DFT results

Compound	Symmetry	Theory	Result
tetragonal AgCrY2C	No. 123	r2SCAN meta-GGA	mean Bader basin volume V_Bader of Y 16.1 Å^3; mean Bader basin volume V_Bader of Cr 17.7 Å^3; mean Bader basin volume V_Bader of Ag 32.1 Å^3; mean Bader basin volume V_Bader of C 16.2 Å^3
monoclinic ScTm2Tl3S6	No. 12	r2SCAN meta-GGA	mean Bader basin volume V_Bader of Tl 28.9 Å^3; mean Bader basin volume V_Bader of Tm 14.4 Å^3; mean Bader basin volume V_Bader of Sc 10.4 Å^3; mean Bader basin volume V_Bader of S 28.4 Å^3
cubic AuK3O	No. 221	r2SCAN+rVV10	mean Bader basin volume V_Bader of K 22.1 Å^3; mean Bader basin volume V_Bader of Au 51.8 Å^3; mean Bader basin volume V_Bader of O 20.7 Å^3
orthorhombic In2RhLa	No. 63	r2SCAN meta-GGA	mean Bader basin volume V_Bader of La 23.1 Å^3; mean Bader basin volume V_Bader of Rh 22.9 Å^3; mean Bader basin volume V_Bader of In 23.5 Å^3
orthorhombic VCr2MnO8	No. 65	r2SCAN+U	mean Bader basin volume V_Bader of Mn 6.7 Å^3; mean Bader basin volume V_Bader of Cr 7.0 Å^3; mean Bader basin volume V_Bader of V 6.2 Å^3; mean Bader basin volume V_Bader of O 10.9 Å^3
Mg3Pt3Al	Cmmm	r2SCAN meta-GGA	mean Bader basin volume V_Bader of Mg 6.3 Å^3; mean Bader basin volume V_Bader of Pt 30.6 Å^3; mean Bader basin volume V_Bader of Al 8.4 Å^3
triclinic C13H13N3O5	No. 2	r2SCAN+rVV10	mean Bader basin volume V_Bader of C 9.5 Å^3; mean Bader basin volume V_Bader of H 5.0 Å^3; mean Bader basin volume V_Bader of O 16.3 Å^3; mean Bader basin volume V_Bader of N 11.1 Å^3
Mg6RhAg	I4/mmm	r2SCAN meta-GGA	mean Bader basin volume V_Bader of Mg 12.9 Å^3; mean Bader basin volume V_Bader of Rh 44.9 Å^3; mean Bader basin volume V_Bader of Ag 31.1 Å^3